Computed values

| Compound | Symmetry | Functional | Free-carrier plasma frequency [eV] | √⟨v_F²⟩ [×10⁵ m/s] | Product of resistivity and mean free path [×10⁻¹⁶ Ω m²] | min. plasma freq. [eV] | Largest principal plasma frequency [eV] | ρ × λ (best axis) [×10⁻¹⁶ Ω m²] |
|---|---|---|---|---|---|---|---|---|
| NbNi4Ga | C2/m | DFT-r2SCAN | 3.39 | 2.82 | 14.1 | 2.49 | 3.99 | 9.47 |
| La3Al2Sn3 | Cmcm | DFT-r2SCAN | 1.75 | 2.66 | 47.8 | 1.19 | 2.07 | 34.4 |
| Al3Au6Ca | P1, triclinic | DFT-r2SCAN | 4.35 | 6.40 | 17.8 | 4.16 | 4.62 | 16.9 |
| VSnSb | Fmmm | DFT-r2SCAN | 2.51 | 3.77 | 32.0 | 2.09 | 2.80 | 26.9 |